Calculated properties

Compound	Theory	Remark	Result
cubic Ba2MgWO6(100) covered by tetragonal ZnSnAs2(100)	r2SCAN+rVV10 with HSE06 band edges	-	valence band discontinuity ΔE_v (positive if higher in ZnSnAs2) 3.00 eV; conduction band discontinuity ΔE_c (positive if higher in ZnSnAs2) -0.64 eV
F-43m YNiSb(110) on I4mm BaSrTi2O6(100) [perovskite (110)]	r2SCAN+rVV10 with HSE06 band edges	-	valence band discontinuity ΔE_v (positive if higher in YNiSb) 3.10 eV; conduction band discontinuity ΔE_c (positive if higher in YNiSb) 0.19 eV
I-42d AgInS2(103) on I-42d AgAlSe2(103), fit 4	HSE06	not checked against measurements	valence band discontinuity ΔE_v (positive if higher in AgInS2) -0.09 eV; conduction band discontinuity ΔE_c (positive if higher in AgInS2) -0.94 eV
orthorhombic Sr3Sn2O7(100) covered by rhombohedral Cs2O(10-14)	r2SCAN+rVV10 with HSE06 band edges	-	valence band discontinuity ΔE_v (positive if higher in Cs2O) 1.42 eV; conduction band discontinuity ΔE_c (positive if higher in Cs2O) -0.44 eV
monoclinic LuTaO4(010) covered by tetragonal GeO2(100)	r2SCAN+rVV10 with HSE06 band edges	-	valence band discontinuity ΔE_v (positive if higher in GeO2) -0.63 eV; conduction band discontinuity ΔE_c (positive if higher in GeO2) -2.59 eV
Fd-3m Si(110) on Ia-3 Dy2O3(110)	r2SCAN+rVV10 with HSE06 band edges	4f levels left out	valence band discontinuity ΔE_v (positive if higher in Si) 3.28 eV; conduction band discontinuity ΔE_c (positive if higher in Si) -1.10 eV
tetragonal SnO(001) covered by cubic CdS(100)	r2SCAN+rVV10 with HSE06 band edges	-	valence band discontinuity ΔE_v (positive if higher in CdS) -1.16 eV; conduction band discontinuity ΔE_c (positive if higher in CdS) 0.71 eV
tetragonal Ba2ZrO4(001) covered by rhombohedral CuAlO2(01-12)	r2SCAN+rVV10 with HSE06 band edges	-	valence band discontinuity ΔE_v (positive if higher in CuAlO2) 1.45 eV; conduction band discontinuity ΔE_c (positive if higher in CuAlO2) 0.33 eV
orthorhombic Pb3O4(110) covered by InSe(0001) (P6_3/mmc)	r2SCAN+rVV10 with HSE06 band edges	-	valence band discontinuity ΔE_v (positive if higher in InSe) -0.03 eV; conduction band discontinuity ΔE_c (positive if higher in InSe) -0.65 eV
tetragonal CuAlTe2(103) covered by tetragonal AgInS2(103)	r2SCAN+rVV10 with dielectric-dependent hybrid r2SCAN band edges	not checked against measurements	valence band discontinuity ΔE_v (positive if higher in AgInS2) -0.98 eV; conduction band discontinuity ΔE_c (positive if higher in AgInS2) -1.46 eV
orthorhombic Au2O3(110) covered by cubic LiH(100)	r2SCAN+rVV10 with HSE06 band edges	-	valence band discontinuity ΔE_v (positive if higher in LiH) -1.09 eV; conduction band discontinuity ΔE_c (positive if higher in LiH) 0.37 eV
tetragonal AlInAs2(001) [zincblende (100)] covered by cubic InAs(100), fit 4	r2SCAN+rVV10 with dielectric-dependent hybrid r2SCAN band edges	not checked against measurements	valence band discontinuity ΔE_v (positive if higher in InAs) 0.24 eV; conduction band discontinuity ΔE_c (positive if higher in InAs) -1.06 eV
tetragonal CuBSe2(103) covered by rhombohedral CaSnF6(01-12)	r2SCAN+rVV10 with HSE06 band edges	-	valence band discontinuity ΔE_v (positive if higher in CaSnF6) -5.23 eV; conduction band discontinuity ΔE_c (positive if higher in CaSnF6) 0.40 eV
Pmn21 Te2SO7(110) on Pnma GeS(100)	r2SCAN+rVV10 with HSE06 band edges	-	valence band discontinuity ΔE_v (positive if higher in Te2SO7) -2.66 eV; conduction band discontinuity ΔE_c (positive if higher in Te2SO7) 0.48 eV
Pnma Sr2Si(100) on Fm-3m Mg2Ge(110)	r2SCAN+rVV10 with HSE06 band edges	-	valence band discontinuity ΔE_v (positive if higher in Sr2Si) -0.22 eV; conduction band discontinuity ΔE_c (positive if higher in Sr2Si) 0.15 eV
tetragonal Bi2MgO6(100) covered by cubic C(100)	r2SCAN+rVV10 with HSE06 band edges	-	valence band discontinuity ΔE_v (positive if higher in C) 0.67 eV; conduction band discontinuity ΔE_c (positive if higher in C) 4.91 eV
orthorhombic BaTiO3(100) covered by orthorhombic SrH2(001)	r2SCAN+rVV10 with HSE06 band edges	-	valence band discontinuity ΔE_v (positive if higher in SrH2) 2.43 eV; conduction band discontinuity ΔE_c (positive if higher in SrH2) 3.13 eV
cubic Ge(100) covered by rhombohedral MgB9N(0001)	r2SCAN+rVV10 with HSE06 band edges	-	valence band discontinuity ΔE_v (positive if higher in MgB9N) -1.14 eV; conduction band discontinuity ΔE_c (positive if higher in MgB9N) 0.54 eV
cubic MgO(100) covered by monoclinic Pb2O3(10-1)	r2SCAN+rVV10 with HSE06 band edges	-	valence band discontinuity ΔE_v (positive if higher in Pb2O3) 0.14 eV; conduction band discontinuity ΔE_c (positive if higher in Pb2O3) -4.57 eV
trigonal Nd2O2Se(01-11) covered by orthorhombic AlGaN2(010) [wurtzite (10-10)]	r2SCAN+rVV10 with HSE06 band edges	4f levels left out	valence band discontinuity ΔE_v (positive if higher in AlGaN2) -1.21 eV; conduction band discontinuity ΔE_c (positive if higher in AlGaN2) 0.20 eV
Pm-3m Ca3SnO(110) on P-4m2 AlInAs2(112) [zincblende (110)]	r2SCAN+rVV10 with HSE06 band edges	-	valence band discontinuity ΔE_v (positive if higher in Ca3SnO) 1.20 eV; conduction band discontinuity ΔE_c (positive if higher in Ca3SnO) 0.04 eV
trigonal Te(10-10) covered by monoclinic AlNbO4(20-1)	r2SCAN+rVV10 with HSE06 band edges	-	valence band discontinuity ΔE_v (positive if higher in AlNbO4) -1.85 eV; conduction band discontinuity ΔE_c (positive if higher in AlNbO4) 2.86 eV
P42/nmc HfO2(100) on I4/mcm BaTe2(112)	r2SCAN+rVV10 with HSE06 band edges	-	valence band discontinuity ΔE_v (positive if higher in HfO2) -3.98 eV; conduction band discontinuity ΔE_c (positive if higher in HfO2) 1.25 eV
cubic ZnS(110) covered by cubic Ca3SnO(110)	r2SCAN+rVV10 with HSE06 band edges	-	valence band discontinuity ΔE_v (positive if higher in Ca3SnO) 2.46 eV; conduction band discontinuity ΔE_c (positive if higher in Ca3SnO) -0.70 eV